Computed values

1. Be₃Hg₂SSe₄ (R3m, no. 160): r2SCAN meta-GGA theoretical density 6.141 g/cm^3, avg. NN distance rNN 2.294 Å, a-axis lattice constant 3.835 Å, length of lattice vector c 49.42 Å, ⟨dNN⟩ (Be site, 4-fold coordination) 2.277 Å